{"compound": "AsNbPTa", "space_group": "Imm2", "system": "-3% biaxial strain in the (010) plane", "method": "PET-OMat-S (machine-learned potential)", "strain energy per atom [meV/atom]": 24.72, "average in-plane stress (tensile positive) [GPa]": -8.082}
{"compound": "Ba₂O₆TiZr", "space_group": "P4/mmm", "system": "+2% biaxial strain in the (100) plane", "method": "DFT-PBE", "strain energy per atom [meV/atom]": 10.31, "average in-plane stress (tensile positive) [GPa]": 5.893}
{"compound": "K2SeBr6", "space_group": "Fm-3m", "system": "+2% uniaxial strain along [110]", "method": "MACE-MPA-0+D3(BJ) (machine-learned potential)", "strain energy per atom [meV/atom]": 0.688, "applied uniaxial stress (σ > 0 for tension) [GPa]": 0.330}
{"compound": "Ge₃N₈Si₃", "space_group": "Imm2", "system": "-1.5% biaxial strain in the (001) plane", "method": "PET-MAD-S 1.6 (machine-learned potential)", "strain energy per atom [meV/atom]": 6.603, "average in-plane stress (tensile positive) [GPa]": -8.023}
{"compound": "AlCuSSe", "space_group": "R3m", "system": "-2.25% biaxial strain in the (11-20) plane", "method": "DFT (LDA)", "strain energy per atom [meV/atom]": 8.521, "average in-plane stress (tensile positive) [GPa]": -3.091}
{"compound": "HgZnS2", "space_group": "P3m1", "system": "+1% biaxial strain in the (11-20) plane", "method": "PET-OMat-S (machine-learned potential)", "strain energy per atom [meV/atom]": 1.461, "average in-plane stress (tensile positive) [GPa]": 0.995}
{"compound": "alpha-quartz O₂Si", "space_group": "P3₂21", "system": "+0.5% biaxial strain in the (0001) plane", "method": "LAK", "strain energy per atom [meV/atom]": -0.049, "average in-plane stress (tensile positive) [GPa]": 0.499}
{"compound": "wurtzite GaN", "space_group": "P63mc", "system": "+2% uniaxial strain along [1-100], other dimensions held", "method": "Stillinger-Weber (force field)", "strain energy per atom [meV/atom]": 5.021, "applied uniaxial stress (σ > 0 for tension) [GPa]": 6.997}
{"compound": "AgCs₂S₄Ta", "space_group": "Fddd", "system": "+1.5% uniaxial strain along [100]", "method": "PET-OMAD-S (machine-learned potential)", "strain energy per atom [meV/atom]": 1.206, "applied uniaxial stress (σ > 0 for tension) [GPa]": 0.818}
{"compound": "Mn2CoNi", "space_group": "Pmmm", "system": "+1% biaxial strain in the (001) plane", "method": "MEAM (force field)", "strain energy per atom [meV/atom]": 1.904, "average in-plane stress (tensile positive) [GPa]": 2.633}
{"compound": "H₂LiNa", "space_group": "P4/mmm", "system": "+2% biaxial strain in the (001) plane, other dimensions held", "method": "PET-OMAD-S+D3(BJ) (machine-learned potential)", "strain energy per atom [meV/atom]": 1.557, "average in-plane stress (tensile positive) [GPa]": 1.081}
{"compound": "Al₄PdZn", "space_group": "I422", "system": "+2.4% biaxial strain in the (100) plane, other dimensions held", "method": "PET-OMat-S (machine-learned potential)", "strain energy per atom [meV/atom]": 11.47, "average in-plane stress (tensile positive) [GPa]": 4.415}
{"compound": "MgO₂Zn", "space_group": "P3m1", "system": "+3.6% biaxial strain in the (0001) plane", "method": "PET-OMAD-S (machine-learned potential)", "strain energy per atom [meV/atom]": 15.55, "average in-plane stress (tensile positive) [GPa]": 4.696}
{"compound": "HfMoP₂", "space_group": "Imm2", "system": "-1.6% uniaxial strain along [001]", "method": "SevenNet-0 (machine-learned potential)", "remark": "doubtful: it relaxed to a cell whose proportions differ from the given one's by over 8%", "strain energy per atom [meV/atom]": 1.658, "applied uniaxial stress (σ > 0 for tension) [GPa]": -2.029}
{"compound": "B₂Ga₃N₅", "space_group": "I4̄m2", "system": "+3% shear strain between [001] and [110]", "method": "SevenNet-l3i5 (machine-learned potential)", "strain energy per atom [meV/atom]": 3.896, "τ_shear [GPa]": 4.533}
{"compound": "Cl₈HfZr", "space_group": "P2", "system": "+1.5% biaxial strain in the (001) plane", "method": "PBE+D3(BJ)", "strain energy per atom [meV/atom]": 0.815, "average in-plane stress (tensile positive) [GPa]": 0.462}